Q: What does AM05 give for rocksalt scandium nitride (under uniaxial strain of +2% in the [001] direction)?
A: The energy difference ΔE with respect to the unstrained lattice is 4.779 meV atom⁻¹ and the axial stress under uniaxial loading (tensile positive) is 6.697 GPa.

Q: What does MACE-MPA-0 (machine-learned potential) give for zinc selenide (ZnSe) ((001)-plane biaxial strain: +1.5%)?
A: The energy difference ΔE with respect to the unstrained lattice is 2.213 meV atom⁻¹ and the mean in-plane stress σ_∥ (positive = tensile) is 0.977 GPa.

Task: estimate the MACE-MPA-0+D3(BJ) (machine-learned potential) result for WMoSe4 in Pmmn (-0.5% uniaxial strain along [010]).
Answer: energy difference ΔE with respect to the unstrained lattice 0.124 meV atom⁻¹ and axial stress under uniaxial loading (tensile positive) -0.384 GPa

Q: What does PET-OMat-S (machine-learned potential) give for Ti₃NbGe₄ in Pmmm (sheared by +1.5% between the [100] and [001] axes)?
A: The energy difference ΔE with respect to the unstrained lattice is 1.598 meV atom⁻¹ and the shear stress component is 2.100 GPa.

Q: What does MACE-MPA-0+D3(BJ) (machine-learned potential) give for ScInN₂ in P3m1 (under uniaxial strain of -1% in the [11̄00] direction)?
A: The energy difference ΔE with respect to the unstrained lattice is 0.566 meV atom⁻¹ and the axial stress under uniaxial loading (tensile positive) is -1.213 GPa.

Q: What does PET-OMAD-S (machine-learned potential) give for Sn₂GeSi in R3m ([0001] axis strained by -3%, remaining dimensions unchanged)?
A: The energy difference ΔE with respect to the unstrained lattice is 7.662 meV atom⁻¹ and the axial stress under uniaxial loading (tensile positive) is -3.033 GPa.

Task: estimate the DFT (PBE) result for SnZn₂GeO₆ in R3 ((0001)-plane biaxial strain: -1%).
Answer: energy difference ΔE with respect to the unstrained lattice 2.717 meV atom⁻¹ and mean in-plane stress σ_∥ (positive = tensile) -3.785 GPa

Task: estimate the DFT (PBEsol) result for Sn₃Si₅ in P4̄3m (under uniaxial strain of +2.4% in the [111] direction).
Answer: energy difference ΔE with respect to the unstrained lattice 5.512 meV atom⁻¹ and axial stress under uniaxial loading (tensile positive) 2.919 GPa